According to LAK on r²SCAN geometries, crystalline ZnSe (F-43m) containing 6.25 Sb_Se impurities per hundred Se sites (1.4×10²¹ cm⁻³) (periodic array of neutral dopants, at the undoped r2SCAN lattice, no spin-orbit coupling) (remark: not checked against measurements; its carriers are neither clearly free nor bound; the valence band edge is ill-defined) has a doping-induced energy shift of the lowest VBM sublevel, minority spin of -0.321 eV, a minority-spin spectral weight of the lowest VBM sublevel of 44 %, a dopant-induced shift ΔE of the second-lowest sublevel of the minority-spin valence-band edge of 0.648 eV and a spectral weight of the next-to-lowest minority-spin level formed by the splitting of the top of the valence band of 53 %. At the HSE06 on r²SCAN geometries level, SiC (polytype 3C, space group F-43m, dopant Cd, Si-site dopant occupancy 3.12%, concentration 1.5×10²¹ cm⁻³) (periodic array of neutral dopants, at the undoped r2SCAN lattice, no spin-orbit coupling) (remark: not checked against measurements; the valence band edge is ill-defined) shows a ΔE on doping, lowest split VBM level (majority spin) of -0.415 eV, a spectral weight (SW) of the lowest-energy majority-spin level arising from VBM splitting of 39 %, a doping-induced shift of the second-lowest level of the split valence band edge (majority spin) of 0.224 eV and a spectral weight of the 2nd-lowest sublevel of the split VB edge for majority spin of 56 %. According to LAK on r²SCAN geometries, Ge-doped Zn₂SnO₄ (P₄₁₂₂), 12.5% Ge_Zn, 3.1×10²¹ cm⁻³ (periodic array of neutral dopants, site beside 4 O, at the undoped r2SCAN lattice, site symmetry 2, no spin-orbit coupling) (remark: not checked against measurements; another form is close in energy, and other methods may prefer it) has a shift of the lowest VBM sublevel (doped − undoped) of -0.056 eV, a VBM spectral weight (lowest split component) of 47 %, a change in energy with doping of the next-to-lowest level arising from valence band edge splitting of 0.016 eV and a SW of the 2nd-lowest VBM sublevel of 43 %. According to HSE06 on r²SCAN geometries, Si₃Ge (space group P-4m2) in which Zn replaces 2.08% of the Si atoms (7.5×10²⁰ cm⁻³) (ordered alloy, periodic array of neutral dopants, site beside 2 Si and 2 Ge, at the undoped r2SCAN lattice, site symmetry mm2, no spin-orbit coupling) (remark: not checked against measurements; another form is close in energy, and other methods may prefer it) has a doping-induced energy shift of the lowest VBM sublevel, minority spin of -0.575 eV, a minority-spin spectral weight of the lowest VBM sublevel of 12 %, a dopant-induced shift ΔE of the second-lowest sublevel of the minority-spin valence-band edge of 0.275 eV, a spectral weight of the next-to-lowest minority-spin level formed by the splitting of the top of the valence band of 44 %, a minority-spin shift upon doping of the 3rd-lowest valence-band-edge sublevel of 0.446 eV and a share of the valence band edge spectral weight carried by its third-lowest sublevel, minority spin of 37 %. According to LAK on r²SCAN geometries, SiGe:Zn (F-43m, N_Zn = 7.3×10²⁰ cm⁻³, 3.12% of Si sites) (ordered alloy, periodic array of neutral dopants, at the undoped r2SCAN lattice, no spin-orbit coupling) (remark: not checked against measurements) has a shift of the lowest VBM sublevel (doped − undoped) of -0.590 eV, a VBM spectral weight (lowest split component) of 19 %, a change in energy with doping of the next-to-lowest level arising from valence band edge splitting of 0.293 eV and a SW of the 2nd-lowest VBM sublevel of 79 %. At the TASK on r²SCAN+rVV10 geometries level, Br-doped 2H-MoTe₂ (P63/mmc) with 1% of Te sites substituted (2.6×10²⁰ cm⁻³) (bulk layered crystal, periodic array of neutral dopants, at the undoped r2SCAN+rVV10 lattice, site symmetry m, no spin-orbit coupling) (remark: not checked against measurements; another form is close in energy, and other methods may prefer it) shows a doping-induced energy shift of the lowest VBM sublevel, minority spin of -0.096 eV, a minority-spin spectral weight of the lowest VBM sublevel of 15 %, a dopant-induced shift ΔE of the second-lowest sublevel of the minority-spin valence-band edge of 0.015 eV and a spectral weight of the next-to-lowest minority-spin level formed by the splitting of the top of the valence band of 84 %. At the r2SCAN level, GaAs:Ca (F-43m, N_Ca = 3.4×10²⁰ cm⁻³, 1.56% of Ga sites) (periodic array of neutral dopants, at the undoped r2SCAN lattice, no spin-orbit coupling) (remark: not checked against measurements) shows a shift of the lowest VBM sublevel (doped − undoped) of -0.335 eV, a VBM spectral weight (lowest split component) of 8 %, a change in energy with doping of the next-to-lowest level arising from valence band edge splitting of 0.042 eV and a SW of the 2nd-lowest VBM sublevel of 90 %. At the LAK on r²SCAN geometries level, 2H-CdSe (P6₃mc) doped with Al at 6.25% of the Cd sites (1.1×10²¹ Al per cm³) (periodic array of neutral dopants, at the undoped r2SCAN+rVV10 lattice, no spin-orbit coupling) (remark: not checked against measurements) shows a shift of the lowest VBM sublevel (doped − undoped) of -0.528 eV, a VBM spectral weight (lowest split component) of 7 %, a change in energy with doping of the next-to-lowest level arising from valence band edge splitting of -0.061 eV and a SW of the 2nd-lowest VBM sublevel of 83 %. According to TASK on r²SCAN+rVV10 geometries, C-doped 2H-MoS₂ (P63/mmc) with 2.08% of S sites substituted (7.7×10²⁰ cm⁻³) (bulk layered crystal, periodic array of neutral dopants, at the undoped r2SCAN+rVV10 lattice, no spin-orbit coupling) (remark: not checked against measurements; the valence band edge is ill-defined) has a shift of the lowest VBM sublevel (doped − undoped) of -0.199 eV, a VBM spectral weight (lowest split component) of 72 %, a change in energy with doping of the next-to-lowest level arising from valence band edge splitting of 0.572 eV and a SW of the 2nd-lowest VBM sublevel of 24 %. At the LAK on r²SCAN geometries level, Si-doped Zn₂SnO₄ (P₄₁₂₂), 12.5% Si_Zn, 3.1×10²¹ cm⁻³ (periodic array of neutral dopants, site beside 4 O, at the undoped r2SCAN lattice, site symmetry 1, no spin-orbit coupling) (remark: not checked against measurements; the host is distorted throughout the cell; the valence band edge is ill-defined) shows a shift of the lowest VBM sublevel (doped − undoped) of -0.498 eV, a VBM spectral weight (lowest split component) of 10 %, a change in energy with doping of the next-to-lowest level arising from valence band edge splitting of 0.007 eV, a SW of the 2nd-lowest VBM sublevel of 18 %, a doping-induced shift of the third-lowest level into which the valence band edge splits of 0.156 eV and a spectral weight of level 3 (third-lowest in energy) of the split valence band edge of 28 %.